Simulation summary

α-AlF3(01-12) with a single AlF3 ad-unit, reaction Al(Me2amd)* + F* + H(Me2amd)(g) → Al(Me2amd)2* + HF(g) (Me2amd = N,N'-dimethylacetamidinate) at the added Al atom (originally bonded to 5 F), 1.92 nm² surface cell by HSE06-D3(BJ)//r2SCAN+rVV10 (remark: not checked against measurements; a state may be metastable) -> ΔE_rxn for the ligand-uptake step -0.21 eV
α-cristobalite SiO2(101) with 4.9 F per nm², reaction Si* + F* + CH3OH(g) → Si(OCH3)* + HF(g) at a top Si atom (originally bonded to 3 O and 1 F), 1.63 nm² cell by ωB97M-V//r2SCAN+rVV10 (remark: not checked against measurements) -> ΔE_rxn for the ligand-uptake step 0.22 eV
clean bixbyite In2O3(111), reaction InCl3* + THF(g) → InCl3(THF)* at a top In atom (originally bonded to 5 O), 1.78 nm² surface cell by HSE06-D3(BJ)//r2SCAN+rVV10 (remark: not checked against measurements; a state may be metastable; the last uptake includes an O atom's return to its site) -> ΔE_rxn for the ligand-uptake step -0.84 eV
(100) face of ZnCl2 in the δ phase, reaction Zn(NMe3)* + NMe3(g) → Zn(NMe3)2* at a top Zn atom (originally bonded to 4 Cl), 1.82 nm² surface cell by rev-vdW-DF2//r2SCAN+rVV10 (remark: not checked against measurements; a state may be metastable; includes a rearrangement of the surface) -> ΔE_rxn for the ligand-uptake step -0.20 eV
NiCl2(10-14), reaction Ni(OH)* + Cl* + H2O(g) → Ni(OH)2* + HCl(g) at a top Ni atom (originally bonded to 5 Cl), 1.44 nm² cell by HSE06-D3(BJ)//r2SCAN+rVV10 (remark: not checked against measurements) -> ΔE_rxn for the ligand-uptake step 0.48 eV
bare amorphous Al2O3, reaction AlCl3(CO)* + CO(g) → AlCl3(CO)2* at a top Al atom (originally bonded to 3 O), 1.11 nm² cell by rev-vdW-DF2//r2SCAN+rVV10 (remark: not checked against measurements; a state may be metastable; one patch of a glass that a learned potential made) -> ΔE_rxn for the ligand-uptake step -0.02 eV
anatase TiO2(101) after fluorination to 10.3 F nm⁻², reaction TiCl* + F* + HCl(g) → TiCl2* + HF(g) at a top Ti atom (originally bonded to 4 O and 2 F), 1.16 nm² surface cell by rev-vdW-DF2//r2SCAN+rVV10 (remark: not checked against measurements; a state may be metastable) -> ΔE_rxn for the ligand-uptake step 0.34 eV
bare (-111) surface of monoclinic HfO2, reaction Hf(acnac)* + Hacnac(g) → Hf(acnac)2* + H* (on O) (acnac = 4-iminopent-2-en-2-olate) at a top Hf atom (originally bonded to 6 O), 1.31 nm² surface cell by HSE06-D3(BJ)//r2SCAN+rVV10 (remark: not checked against measurements; a state may be metastable) -> ΔE_rxn for the ligand-uptake step -1.73 eV